Simulation summary

| crystal | space group | case | theory | remark | effective mass of electrons [m0] |
|---|---|---|---|---|---|
| CMgN2 | No. 166 | - | r2SCAN+rVV10 | - | 0.94 |
| As2AuCs5 | No. 166 | - | DFT-PBEsol | - | 0.45 |
| Bi2GeTe4 | No. 166 | +2% isotropic strain within the (10-10) plane | vdW-DF-C09 | - | 0.12 |
| Al4CdSb4Se | No. 160 | ε = +2.4% along [11-20], all other strain components zero | TASK | - | 0.20 |
| CdPb4S4Se | No. 160 | - | mTASK | doubtful | 0.27 |
| Br2HTl | No. 140 | shear strain of +4.5% between the [110] and [001] directions | DFT-PBEsol | - | 0.27 |
| Ag3Ga2LaO6 | No. 12 | under uniaxial strain of +1% in the [100] direction | hybrid DFT (HSE06) | - | 0.40 |
| BAlN2 | Pca21 | -1.5% biaxial strain in the (001) plane | DFT (LDA) | - | 0.53 |
| dry ice (CO2) | - | - | DFT (LDA) | - | 0.74 |
| Cl2GaI2Y | No. 2 | +2% isotropic strain within the (001) plane | rVV10 | doubtful | 1.38 |
| C12H14N4O2 | No. 14 | - | HLE16 | - | 4.83 |
| CuFSrTe | No. 129 | - | r2SCAN+D3(BJ) | - | 0.33 |
| Mg2In2Se3Te2 | P-3m1 | - | DFT (LDA) | - | 0.10 |
| SiSSe | Ima2 | - | MGGAC | - | 0.87 |
| La2NaO6Ta | No. 14 | biaxially strained by +2.4% in the (100) plane, cell otherwise fixed | DFT-PBEsol | doubtful | 2.38 |
| N | P-1 | +1.5% uniaxial strain along [010], other dimensions held | HSE06+D3(BJ) | - | 1.22 |
| S3Sc2 | No. 70 | - | DFT-PBEsol | doubtful | 0.41 |
| Br6PdTe2 | No. 2 | at 2 GPa | r2SCAN+D3(BJ) | - | 0.50 |
| C6F8O4 | P-1 | -1.5% uniaxial strain along [100] | PBEsol+D3(BJ) | doubtful | 5.41 |
| Cs4Au2AsP | Amm2 | -1.6% uniaxial strain along [100] | DFT-PBEsol | - | 0.36 |
| C5H3I2N | Fmm2 | at 1 GPa | DFT (LDA) | - | 0.73 |
| monoclinic FeNbO4 | P2/c | +2% biaxial strain in the (001) plane | DFT (r2SCAN) | doubtful: two programs disagree under PBEsol | 3.42 |
| Mg2S4Si | No. 164 | under uniaxial strain of -2% in the [11-20] direction | DFT (r2SCAN) | - | 0.34 |
| BaK2O7Ta2 | No. 139 | in the K2SrTa2O7 lattice | HLE17 | - | 0.50 |